compound, symmetry, system, theory, remark, result
Ni6Ag2SnPb11 intermetallic, Pm, -, HSE06, -, density of states within about 0.4 eV of the Fermi level 0.391 states/eV per atom
vanadium tin platinum sulfide VSnPt2S8, P3m1, -, rev-vdW-DF2, -, density of states within about 0.4 eV of the Fermi level 0.288 states/eV per atom; spin polarisation near the Fermi level 65.08 %; largest spin moment on one atom 1.220 μB
barium cobalt oxide BaCo4O7, P6_3/m, -, r2SCAN, not the ground state, density of states within about 0.4 eV of the Fermi level 0.531 states/eV per atom; spin polarisation near the Fermi level -50.99 %; largest spin moment on one atom 2.739 μB
Mg2Ga intermetallic, Pnma, -, PBEsol, -, density of states within about 0.4 eV of the Fermi level 0.334 states/eV per atom; energy relative to the P-62c structure 4.17 meV/atom
Sn3Ge7Si2, Cm, +2% (010) biaxial strain, r2SCAN, -, "density of states within about 0.4 eV of the Fermi level 0.131 states/eV per atom; energy relative to the unstrained cell 8.980 meV/atom; mean in-plane stress, positive in tension 2.727 GPa"
VNbO4, Cmm2, spins parallel, LDA+U, doubtful: the cell isn't fully relaxed, density of states within about 0.4 eV of the Fermi level 0.342 states/eV per atom; spin polarisation near the Fermi level 79.34 %; largest spin moment on one atom 1.723 μB
La2CoGa10 intermetallic, I4/mmm, -, PBEsol, -, density of states within about 0.4 eV of the Fermi level 0.317 states/eV per atom
palladium platinum selenide PdPt3Se8, R-3, -, HSE06, -, density of states within about 0.4 eV of the Fermi level 0.431 states/eV per atom
In5AlN3As3, P3m1, applied [0001]–[11-20] shear of +4.5%, PBEsol, -, density of states within about 0.4 eV of the Fermi level 0.113 states/eV per atom; energy relative to the unstrained cell 3.085 meV/atom; shear stress 1.073 GPa
Ni5In2 intermetallic, Cccm, -, LDA, -, density of states within about 0.4 eV of the Fermi level 1.016 states/eV per atom
Ba3Sr2CaPd3Ag3, C2, -, TM, -, density of states within about 0.4 eV of the Fermi level 0.530 states/eV per atom
hafnium niobium oxide Hf3NbO8, P-4m2, "-2.25% equibiaxial strain in (001), other strain components zero", r2SCAN, "doubtful: the average over energy may be far from the value at the Fermi level itself, and can even change the other way", density of states within about 0.4 eV of the Fermi level 0.311 states/eV per atom